| compound | symmetry | functional | remark | result |
|---|---|---|---|---|
| Ti₂MnIr | P4/mmm | r2SCAN | - | unscreened Drude ħω_p 2.77 eV; minimum Drude plasma frequency over polarization directions 2.54 eV; energy of the lowest plasmon mode 13.21 eV; percentage of solar radiation absorbed by an opaque slab 42 %; visible light transmittance of a 10 nm film 11 %; spectral width of the hyperbolic regime 0.00 eV |
| Li₆IrO₆ | R3̄ | r2SCAN | - | absolute value of eQV_zz/h at the oxygen nucleus 4.88 MHz; maximum oxygen nuclear quadrupole resonance (NQR) frequency 1.45 MHz |
| Ca₂Fe₂Ge₂C | C2/m | r2SCAN | - | atomic volume 17.1 Å3/atom |
| Mg₂VO₃(PO₄) | Cm | r2SCAN | - | ∂E_g/∂p 8.7 meV/GPa; calculated band gap volume deformation potential -0.96 eV; bulk modulus under hydrostatic loading 111 GPa |
| Ba2CaCeGd2Cu2Ti2O14 | P4mm | r2SCAN+U | - | calculated smallest direct gap 1.02 eV |
| CrHf₂S₄ | C2/m | r2SCAN | - | net magnetic moment μ 0.00 Bohr magnetons per atom |
| Sc₂IrAg | Fm3̄m | r2SCAN | - | distance between the nearest scandium and silver atoms 2.86 angstrom; distance between the nearest scandium and iridium atoms 2.86 angstrom |
| CsInPu₂Cl₈ | P2/m | r2SCAN+U | - | calculated smallest direct gap 2.02 eV; calculated band gap in the presence of spin-orbit coupling 1.82 eV |
| Sr₆Au₃Zn | P2₁/m | r2SCAN | - | avg. Bader vol. (Sr) 27.0 Å³; avg. Bader vol. (Au) 49.9 Å³; avg. Bader vol. (Zn) 44.1 Å³ |
| ScFeRuSi2 | I-4m2 | r2SCAN | - | Sc-3d N(E_F) per eV per Sc atom 0.54; Fe-3d N(E_F) per eV per Fe atom 1.10; Ru-4d N(E_F) per eV per Ru atom 0.59; Si-3p N(E_F) per eV per Si atom 0.12 |
| BaCuIn2 | Cmcm | r2SCAN | metallic, and in good metals electrons carry most of the heat | bulk-to-shear modulus ratio 1.89; longitudinal sound velocity 3.35 km s⁻¹; shear wave velocity 1.87 km s⁻¹; average sound speed v_avg 2.08 km s⁻¹; θ_D 206 K; minimal lattice thermal conductivity (k_min) 0.44 W/mK |
| Ca2NF | I41/amd | r2SCAN | - | electron DOS effective mass 0.40 m₀; effective DOS N_c (T = 300 K) 6.4e+18 cm^-3; energy difference between the first and second conduction bands 0.09 eV; effective hole mass 1.2 m₀; hole DOS effective mass 1.8 m₀; valence band effective density of states N_v at 300 K 6.1e+19 cm^-3 |